Calculated properties

Sb2Te3, sheet, under -0.5% of biaxial strain in its plane by DFT (LDA) -> EA 4.36 eV
Ga3PAsSb (P3m1), Sn substituting for Sb, 1 in 4 by DFT-PBEsol -> substitution energy E_sub 0.43 eV
LiPd2Sn (Fm-3m, #225), neutral tin-on-lithium antisite, 32-atom supercell by DFT-PBEsol -> density of electronic states g(E) within roughly 0.4 eV on either side of the Fermi level 0.387 states/eV per atom
B2CLuNi2 (I4/mmm, #139), (100)-oriented surface, 5.2 Å thin film by DFT-r2SCAN -> density of electronic states g(E) within roughly 0.2 eV on either side of the Fermi level 0.549 states/eV per atom
In (I4/mmm, #139), (101)-oriented surface, 8.1 Å thin film by DFT-PBEsol -> surface formation energy 0.42 J m-2; vs expt.: In (I4/mmm): mean surface energy 0.6 J/m²
C2LiMgNaO6 (R3, #146) by DFT-PBE -> D_calc 2.468 g cm⁻³, average nearest-neighbor distance 1.518 Å, unit cell dimension a 4.888 Å, c lattice constant 17.00 Å, average distance d_avg from Na to the 6 nearest atoms 2.456 Å, average distance d_avg from Li to the 6 nearest atoms 2.387 Å
AlAs6Ga2In3 (P3m1, #156) by DFT-HSE06 -> theoretical bandgap 0.67 eV
cubic perovskite F3KNi by DFT-r2SCAN (remark: not the ground state) -> largest local magnetic moment (spin contribution) 1.806 μ_B; vs expt.: ordered moment 1.9 μB (perovskite, for Ni, neutron diffraction)
TiTaW2 (Cmm2), (010) surface, 4.6 Å film by DFT-PBE -> average nearest-neighbor distance 2.646 Å, film thickness (nucleus to nucleus) 2.302 Å, shortest interatomic distance d_min 2.532 Å
Bi5SbSeTe8 (Cm), sheet, 1 layer by rev-vdW-DF2 (remark: doubtful: it includes the strain energy of another functional's geometry) -> formation energy per atom -0.17 eV/atom
O4TaY (P21, #4), (001)-oriented surface, 16.1 Å thin film by DFT-PBE -> surface formation energy 1.67 J m-2
Cd2ZnTe3 (I-4m2) by DFT-PBEsol -> theoretical bandgap 0.78 eV